DFT results

crystal	system	functional	remark	result
Se-for-N substitution at a threefold N bonded to two Al and one Ga, close to the interface between Si3N4 and the polar faces of Al0.25Ga0.75N	1.0 Å into the Al0.25Ga0.75N from interface 2, the N face, (000-1), of Al0.25Ga0.75N against Si3N4	HISS	one site in one model; not checked against measurements	passivation reaction energy (negative if exothermic) exchanging atoms with trigonal Se and N2 molecules (Fermi level at mid-gap of Al0.25Ga0.75N) -0.82 eV
Se substituted for the threefold-coordinated N of a dangling bond backed by three Ga, near the Al2O3/GaN(0001) interface	1.2 Å into the GaN from interface 2, the N face, (000-1), of GaN against Al2O3	r²SCAN	one site in one model; not checked against measurements	passivation reaction energy (negative if exothermic) exchanging atoms with trigonal Se and N2 molecules (Fermi level at mid-gap of GaN) -1.00 eV